DFT results

Formula & Symmetry & System & Theory & Remark & Result \\
\hline
monoclinic HfO2 & #14 & Ca_Hf-Cu_i complex, charge 0, spin 1/2, about C1 symmetry, nucleus: Hf with 7 O at 2.05 to 2.22 Å and 1 Cu at 2.58 Å, 2.58 Å from the atom with the most spin & HSE06 & hardly checked against measurements for such a metal; the isotropic part lacks core polarization & ¹⁷⁷Hf HFC principal value A_ii (lowest in magnitude) -4.68 MHz; hafnium-177 hyperfine interaction tensor eigenvalue with the middle absolute value -5.02 MHz; largest-magnitude principal value of the ¹⁷⁷Hf hyperfine tensor -5.71 MHz \\
gallium arsenide (GaAs) & #216 & ordered alloy with N substituting for 1 of 8 As atoms, electrically neutral F-43m cell of Ga8As7N, tensile test along [111], fully relaxed apart from the imposed strain & r2SCAN & - & true tensile stress at 1% strain 1.38 GPa; true tensile stress at 2.5% strain 3.43 GPa; true tensile stress at 3.8% strain 5.03 GPa; true tensile stress at 4.4% strain 5.78 GPa; true tensile stress at 5% strain 6.54 GPa; true tensile stress at 6.2% strain 7.51 GPa \\
P21/c-phase Hf0.5Zr0.5O2 with 6.25% of the cation sites taken by Sc and 3.12% of the anion sites taken by Cl & - & zero stress, one Hf15Zr15Sc2O62Cl2 special quasirandom structure (SQS) & PBEsol & not checked against measurements & energy above the polar orthorhombic phase (Pca2_1) -59.4 meV per formula unit \\
silicon-doped GaSb (F-43m) with a dopant concentration of 5.5×10²⁰ atoms/cm³ (3.12% of the gallium replaced) & - & periodic dopant array, charge state q = 0, cell fixed to the undoped r2SCAN+rVV10 lattice, no SOC & TASK on r2SCAN geometries & not checked against measurements & conduction valley offset ΔE_L from the band edge (undoped host) 0.225 eV; Δ(E_L − E_c) of the L conduction valley on doping -0.010 eV; E_Δ − E_CBM (undoped, valley at k = 0.81 k_X) 0.684 eV; doping-induced change in the Δ-valley energy (k = 0.81 ΓX) relative to the conduction band edge 0.005 eV \\
bare bixbyite-type Y2O3(111) & - & reaction Y* + B(CH3)3(g) → [1 B in Y's place]* + Y(CH3)3(g) at a top Y atom (originally bonded to 5 O), in-plane supercell area: 1.94 nm2 & ωB97M-V//r2SCAN+rVV10 & not checked against measurements & energy change of the conversion reaction 6.35 eV \\
rutile GeO2 & - & N_O-Vac_O complex, charge 0, spin 1/2, about C2v symmetry, nucleus: Ge with 6 O at 1.87 to 1.92 Å, 5.33 Å from the atom with the most spin, mean of 4 alike & HSE06 & this charge is never the stable one; the isotropic part lacks core polarization & isotropic ⁷³Ge hyperfine constant -10.0 MHz; ⁷³Ge anisotropic hf coupling A_aniso (A∥ = A_iso + 2A_aniso) -0.11 MHz \\
Cr-doped Σ9 (221)[1-10] symmetric tilt grain boundary in bcc Mo & - & 0.89 nm² per solute atom & RPBE & only its sign in r2SCAN was checked against measurements & Rice-Wang embrittlement energy per solute atom, signed negative for embrittlers and positive for cohesion enhancers, solute at its lowest-energy site on either fracture surface 0.56 eV \\
bixbyite In2O3 & - & point defect Ca_In, indium site of C2 point symmetry, charge q = +1, scattering from mobile carriers omitted, [defect] = 1 × 10²⁶ m⁻³ & r2SCAN + T-matrix and Boltzmann transport & this method missed its lab check on dopants that give free carriers; the defect's scattering is probably a little low & κ_L at 200 K 16.9 W/(m·K); κ_L at 400 K 8.37 W/(m·K); κ_L at 600 K 5.80 W/(m·K) \\
wurtzite AlN & - & Ge_Al-Mg_Al complex, charge +1, spin 1/2, about Cs symmetry, nucleus: Al with 4 N at 1.89 Å, 2.86 Å from the atom with the most spin & HSE06 & - & ²⁷Al quadrupolar coupling constant 1.05 MHz; EFG asymmetry parameter η 0.08; local spin population from Voronoi analysis -0.005 electrons; integrated s spin density inside the atomic PAW sphere 0.001 electrons; p-projected spin magnetization within the atom's PAW sphere -0.002 electrons; atomic d spin population ρ_d (PAW sphere) -0.001 electrons \\
a shorted capacitor of tetragonal (P4mm) PbZr0.5Ti0.5O3 (001) between Au(001) electrodes & - & 16 cation planes thick, ending in (Zr,Ti)O2 below and PbO above, ordered alloy, fcc Au strained to fit the film, abrupt single-domain model, polarized toward the top interface, at the interface that the polarization points toward & r2SCAN+rVV10 & not checked against measurements & Pb(film)–Au(electrode) contacts per unit interface area 6.3 per nm²; smallest interatomic separation between film-side Pb and electrode-side Au 2.77 Å; interatomic distance averaged over Pb(film)···Au(electrode) contacts 2.77 Å \\
Si replacing Co at the coincidence heterointerface of CoSi(001) in the B20 structure and the Ti-terminated (111) face of TiN & - & most open Co site, antisite substitution, antisite density 1 per 1.15 nm², matching ratio 6:15 surface cells, θ = 0°, TiN strain of 1.5% and -2.4% & r2SCAN & not checked against measurements; an idealized interface, with no sites tried inside the TiN; r2SCAN probably overstates its magnetism; the host has moments that may be an artifact; the interface was relaxed in a higher electronic state & segregation energy E_seg (zero: solute substituting in bulk CoSi, negative: bound) -1.64 eV \\
adsorbate-free anatase TiO2(101) & - & ordered monolayer of the carboxylic acid C8H8O2 (R-COOH → RCOO* + H*, R = benzyl, H* on a surface anion), coverage 3.45 molecules nm⁻², 2 per surface cell & BEEF-vdW on rev-vdW-DF2 geometries & not checked against measurements & ΔE_rxn per molecule (vs uncoated surface + gas, negative if favourable) -1.21 eV \\
gallium aluminum phosphide (Ga3AlP4) & #215 & point defect Au_Al, ordered compound, μ_i set to the pure elements & r2SCAN with HSE06 band edges & not checked against measurements & formation energy with the Fermi level at midgap 2.75 eV; defect charge state q (E_F at midgap) -1 e \\
(101)-oriented alpha-cristobalite SiO2 with a silanol number of 4.9 OH/nm2 (all single silanols) & - & reaction O-Sn(tBu)(NMe2)2* + NH3 → O-Sn(tBu)(NH2)(NMe2)* + HNMe2 (co-reactant's ligand exchange; following O-H* + Sn(tBu)(NMe2)3 → O-Sn(tBu)(NMe2)2* + HNMe2; the grafted Sn is bonded to one O of the surface), computational cell spanning 1.63 nm^2 & transition-state theory on HSE06-D3(BJ)//r2SCAN+rVV10 with a ωB97M-V cluster correction & r2SCAN+rVV10 missed its lab check on barriers; a lower path may exist & log10(r/s⁻¹) per free site from the gas at 1 Torr and 100 °C -3.6; log10(r/s⁻¹) per free site from the gas at 1 Torr and 200 °C -2.5; log10(r/s⁻¹) per free site from the gas at 1 Torr and 300 °C -1.7; log10(r/s⁻¹) per free site from the gas at 1 Torr and 400 °C -1.2; log10 k for the surface reaction of the adsorbed reactant (k in s⁻¹, 100 °C) -1.3; log10 k for the surface reaction of the adsorbed reactant (k in s⁻¹, 200 °C) 1.5 \\
otherwise hydrogen-covered (000-1) face of 4H-SiC with bilayer steps & - & reaction BH2* → BH* + H* (decomposition of an adsorbed fragment; the group's H moves to a surface Si atom that is two bonds from its site) at two neighbouring atoms of a step's edge (Si-BH2 and bare Si), 2.62 nm² simulation cell & RPBE//r2SCAN+rVV10 & r2SCAN+rVV10 missed its lab check on barriers; a higher saddle may lie on the way & activation energy 0.76 eV; reverse activation energy 0.13 eV \\
H-terminated Si(111) with 5.2 H per nm² replaced by F & - & one impact of a neutral 50 eV Ar atom, at normal incidence onto a 0 K slab, aimed 0.1 Å from the highest Si, flight line 0.10 Å from H (1.5 Å above the top) and 0.10 Å from Si (at the top), depth below the top host atom, heights above it negative & r2SCAN molecular dynamics & one trajectory, not a mean & substrate kinetic energy E_k at 0.8 fs 0.00 eV; substrate kinetic energy E_k at 5 fs 0.00 eV; substrate kinetic energy E_k at 9.2 fs 0.05 eV; substrate kinetic energy E_k at 13.4 fs 0.44 eV; substrate kinetic energy E_k at 16.7 fs 3.05 eV; substrate kinetic energy E_k at 18.2 fs 9.33 eV \\
reaction Al(N(CH3)2)3* → Al(N(CH3)2)2* + N(CH3)2* on Al-terminated D023-ZrAl3(110) & - & - & RPBE//rev-vdW-DF2 & - & activation energy (E_a) relative to the adsorbed reactant state 0.60 eV; E_TS relative to the gas-phase reactant -0.56 eV \\
O vacancy with added NH near the interface of amorphous Al2O3 on ZnO(11-20) & - & 0.5 Å deep in a-Al2O3, measured from interface 1 & r2SCAN & one site in one model; one charge is only metastable; the glass itself may hold the carrier; the passivant doesn't stay bonded at the defect; the same calculation in HSE06 missed its lab check & ε(+1/0) − E_VBM, ZnO 0.01 eV \\
loss of one H atom from adsorbed CH3CH2I to the Ru(0001) surface, leaving CH3CHI* and H*, at an oxygen precoverage of 9.8 atoms per nm² & - & periodic surface cell of 1.02 square nanometres & RPBE//rev-vdW-DF2 & not checked against measurements & reaction energy at infinite separation of the adsorbed species 1.07 eV \\
HfO4Si & #141 & N_O-Ti_Hf complex, charge 0, spin 1/2, about Cs symmetry, nucleus: O with 1 Si at 1.64 Å, 1 Ti at 2.02 Å and 1 Hf at 2.30 Å, 2.91 Å from the atom with the most spin, mean of 2 alike & HSE06 & - & p-projected spin magnetization within the atom's PAW sphere 0.012 electrons \\
carbon-doped InSb (F-43m) with a dopant concentration of 2.3×10²⁰ atoms/cm³ (1.56% of the antimony replaced) & - & periodic dopant array, charge state q = 0, cell fixed to the undoped r2SCAN+rVV10 lattice, no SOC & TASK on r2SCAN geometries & not checked against measurements & calculated undoped host band gap 0.421 eV \\
one F adatom on unsupported puckered single-layer SnSe & - & - & rev-vdW-DF2 & its spin or shape changed in this method; such values missed their lab check & (−1/+1) thermodynamic transition level above the valence band edge 0.10 eV; (−1/+1) thermodynamic transition level below the conduction band edge 0.91 eV; Fermi-level position of the +1/-1 charge-state transition, with the vacuum level as zero -4.43 eV \\
m-O2Zr & - & Ge_Zr-Nb_Zr complex, charge-state-specific ground-state geometry & HSE06 & not checked against measurements & trace of the relaxation volume tensor for q = -1, E_F at the VBM 3.9 Å³; defect relaxation volume in charge state -1 at E_F = E_CBM 4.4 Å³; slope of defect formation energy vs. (001) biaxial tensile strain, charge state -1, Fermi level at VBM -48 meV/%; slope of defect formation energy vs. tensile strain, uniaxial stress along [100], charge -1, Fermi level at the valence band edge -51 meV/% \\
rock-salt lead monoselenide & - & Er dopant on a Pb site, with the pure elements as reservoirs & HSE06 & the guest's 4f shell is frozen; not checked against measurements & formation energy with the Fermi level at midgap -3.75 eV; defect charge state q (E_F at midgap) 1 e; formation energy in the +1 charge state with the Fermi level at the valence band maximum -4.11 eV \\
α-PbO2-structured TiO2 with 1 Ga_Ti and 1 P_Ti substitutions in 8 formula units & - & most stable of the configurations tested, unstressed & HSE06 on r2SCAN+rVV10 geometries & the same calculation in r2SCAN+rVV10 missed its lab check; these methods wrongly put other TiO2 phases below rutile; the α-PbO2-type cell's phonons weren't tested & E − E_rutile 20.9 meV per formula unit \\
aqueous-phase Si-C oxidation of SiF3-CH2SiH3 (cluster model of either SiC or SiCO) by H2O2 & - & 3 additional explicit water molecules, 1 M etchant, stepwise oxidation & LC-ωPBE-D3(BJ)/SMD//B3LYP-D4 & this method missed its lab check & Δ‡G at 25 °C (greatest increase from the reactants or any preceding local minimum) 154.3 kJ mol⁻¹; lg(k/s⁻¹) per bond from Eyring theory at 25 °C and c(etchant) = 1 mol/L -14.2 \\
uncovered (111) face of platinum & - & C atom (in C6H18N3Si; bonded to 3 H and N; C-N 1.48 Å; one of 5 alike) of reacted SiH(NMe2)3 (split into C6H18N3Si (on Pt) and H (on Pt)), coverage 0.94 × 10¹⁴ cm⁻² & r2SCAN+rVV10 & other products may be lower & minimum bond distance r_min(C–H) 1.09 Å; longest C-H bond distance 1.10 Å; Δz above the uppermost heavy atom of the adsorbate-free surface 2.9 Å \\
CoH(PF3)4* fragmentation step giving CoH(PF3)3* + PF3* on a CoSi2(110) slab with an Co/Si mixed termination & - & - & optB88-vdW//rev-vdW-DF2 & the same calculation in rev-vdW-DF2 missed its lab check & activation energy (E_a) relative to the adsorbed reactant state 1.38 eV; E_TS relative to the gas-phase reactant 0.63 eV \\
metathesis reaction RhCl(CO)2 + SiF4 → RhF(CO)2 + SiClF3 in the gas phase & - & - & r2SCAN-D4//ωB97X-D3(BJ) & not checked against measurements & enthalpy change from reactants to products at 298 K 113.8 kJ mol⁻¹ \\
an extra Ga atom in amorphous SiO2 of low density & - & charge +1, mean over cells' lowest sites & r2SCAN & this method missed its lab check; the glass is a bond-switching model & minimum interatomic distance to Ga 2.44 Å \\
WO3 & P21/c & interstitial Mn & HSE06 & a lower state may be missing; a less sure level; less sure for a partly filled d or f shell; the host's gap is unsure; this method missed its lab check & (+3/+4) thermodynamic transition level above the valence band edge 1.24 eV; (+3/+4) thermodynamic transition level below the conduction band edge 1.93 eV; (+2/+3) thermodynamic transition level above the valence band edge 1.50 eV; (+2/+3) thermodynamic transition level below the conduction band edge 1.67 eV \\
Ge in the Σ5 (001) twist grain boundary of FCC Rh & - & Rh substitutional site, 1.1 Å off the boundary plane, 1 solute/0.72 nm² & r2SCAN & this method missed its lab check & solute binding energy relative to a substitutional site in bulk Rh, negative if bound -0.56 eV \\